We ran r2SCAN meta-GGA on a Ta₂AlC/Si(110) Schottky contact and found that its interface energy is 0.40 J/m².

When a LaIr₂/InGaP₂(110) Schottky contact is calculated with r2SCAN meta-GGA, the interface energy is -0.02 J/m².